DFT results

Task: estimate the PBEsol result for the (010) orthorhombic NiCoB2 surface (space group Amm2, #38) (8.6 Å thick film).
Answer: DOS within ~0.2 eV of E_F 0.512 states/eV per atom

Q: What does PBEsol give for the (11-20) rhombohedral BiPbAg2Li4 surface (space group R3m, #160) (11.8 Å thick film) (remark: doubtful)?
A: The DOS within ~0.2 eV of E_F is 0.263 states/eV per atom.

Task: estimate the PBE+D3(BJ) result for monoclinic SnInAg (space group Cm, #8).
Answer: DOS within ~0.2 eV of E_F 0.430 states/eV per atom

Q: What does r2SCAN give for tetragonal Au4Ti (space group I4/m, #87)?
A: The DOS within ~0.2 eV of E_F is 0.647 states/eV per atom.

Q: What does PBEsol give for the (001) orthorhombic TiHfSi surface (space group Cmcm, #63) (10.7 Å thick film)?
A: The DOS within ~0.2 eV of E_F is 1.192 states/eV per atom.

Task: estimate the LDA result for the (10-10) surface of Sc2Pb (space group P63/mmc) (8.9 Å film).
Answer: DOS within ~0.2 eV of E_F 1.601 states/eV per atom

Task: estimate the PBE result for the (100) tetragonal SnZrTe surface (space group P4/nmm, #129) (8.2 Å thick film) (remark: doubtful).
Answer: DOS within ~0.2 eV of E_F 0.357 states/eV per atom

Q: What does LDA (VWN) give for a nanosheet of rhombohedral NbSSe (space group R3m, #160) (3-layer)?
A: The DOS within ~0.2 eV of E_F is 0.892 states/eV per atom.

Task: estimate the r2SCAN result for the (010) orthorhombic PdPtSi2 surface (space group Pmc2_1, #26) (6.0 Å thick film).
Answer: DOS within ~0.2 eV of E_F 0.497 states/eV per atom

Q: What does PBE give for the (11-20) surface of WC-type NbN (space group P-6m2) (4.4 Å film)?
A: The DOS within ~0.2 eV of E_F is 0.857 states/eV per atom.

Q: What does LDA give for a sheet of TiSn2Se6 (space group C2/m) (2 layers)?
A: The DOS within ~0.2 eV of E_F is 0.296 states/eV per atom.

Task: estimate the LDA result for the (110) orthorhombic MoTiSi4 surface (space group F222, #22) (6.1 Å thick film).
Answer: DOS within ~0.2 eV of E_F 0.600 states/eV per atom

Q: What does PBE give for the (110) orthorhombic TiHfSi4 surface (space group F222, #22) (8.5 Å thick film)?
A: The DOS within ~0.2 eV of E_F is 0.594 states/eV per atom.

Q: What does PBE give for monoclinic W3Ti2 (space group C2/m, #12)?
A: The DOS within ~0.2 eV of E_F is 1.091 states/eV per atom.

Task: estimate the PBEsol result for the (100) tetragonal Al4CuRh surface (space group I422, #97) (9.0 Å thick film) (remark: doubtful).
Answer: DOS within ~0.2 eV of E_F 0.405 states/eV per atom

Q: What does PBE+D3(BJ) give for a nanosheet of tetragonal Fe2AsCl (space group P4mm, #99) (3-layer)?
A: The DOS within ~0.2 eV of E_F is 0.457 states/eV per atom, the spin polarization P close to the Fermi level is 35.08 % and the maximum local spin moment is 2.343 Bohr magnetons.

Q: What does PBEsol give for the (101) tetragonal IrZr2 surface (space group I4/mcm, #140) (6.4 Å thick film)?
A: The DOS within ~0.2 eV of E_F is 1.209 states/eV per atom.

Q: What does PBE give for the (001) surface of Ni2PdSb4 (space group C2/m) (5.3 Å film)?
A: The DOS within ~0.2 eV of E_F is 0.368 states/eV per atom.

Task: estimate the PBE result for the (0001) rhombohedral Ga2Li3 surface (space group R-3m, #166) (13.8 Å thick film).
Answer: DOS within ~0.2 eV of E_F 0.418 states/eV per atom

Task: estimate the PBEsol result for orthorhombic NiCoFe2 (space group Cmcm, #63).
Answer: DOS within ~0.2 eV of E_F 0.904 states/eV per atom, spin polarization P close to the Fermi level -64.99 % and maximum local spin moment 2.728 Bohr magnetons

Task: estimate the r2SCAN result for the (010) surface of TaPtAl2 (space group Pmc21) (17.0 Å film).
Answer: DOS within ~0.2 eV of E_F 0.570 states/eV per atom

Q: What does PBEsol+D3(BJ) give for 4H-Cu?
A: The DOS within ~0.2 eV of E_F is 0.304 states/eV per atom and the average band velocity magnitude at E_F is 10.35 10⁵ m/s.

Q: What does LDA (VWN) give for a sheet of SbVS4 (space group P2/m) (2 layers) (remark: doubtful)?
A: The DOS within ~0.2 eV of E_F is 0.328 states/eV per atom.

Task: estimate the PBEsol result for the (010) orthorhombic MoWSi4 surface (space group Cmmm, #65) (7.8 Å thick film).
Answer: DOS within ~0.2 eV of E_F 0.505 states/eV per atom

Q: What does PBE give for the (11-20) surface of WSiC2 (space group P3m1) (9.3 Å film)?
A: The DOS within ~0.2 eV of E_F is 0.350 states/eV per atom.

Q: What does rev-vdW-DF2 give for rhombohedral NbZrCN (space group R3m, #160)?
A: The DOS within ~0.2 eV of E_F is 0.326 states/eV per atom and the average band velocity magnitude at E_F is 6.830 10⁵ m/s.

Q: What does LDA give for a sheet of TiSnSe2Te2 (space group Pm) (1 layer)?
A: The DOS within ~0.2 eV of E_F is 0.285 states/eV per atom.

Q: What does optB88-vdW give for monoclinic ReWSe4 (space group Cm, #8)?
A: The DOS within ~0.2 eV of E_F is 0.444 states/eV per atom.

Task: estimate the PBEsol result for the (10-10) surface of Zr3C2N (space group P-31m) (4.9 Å film).
Answer: DOS within ~0.2 eV of E_F 0.555 states/eV per atom

Q: What does r2SCAN+rVV10 give for a nanosheet of monoclinic MoTaSe2S2 (space group Cm, #8) (2-layer)?
A: The DOS within ~0.2 eV of E_F is 0.475 states/eV per atom.

Task: estimate the PW91 result for the (11-20) trigonal MoSiC2 surface (space group P3m1, #156) (9.4 Å thick film).
Answer: DOS within ~0.2 eV of E_F 0.402 states/eV per atom

Task: estimate the PBEsol result for the (001) surface of Ni (space group Fm-3m) (3.5 Å film).
Answer: DOS within ~0.2 eV of E_F 1.704 states/eV per atom, spin polarization P close to the Fermi level -77.32 % and maximum local spin moment 0.713 Bohr magnetons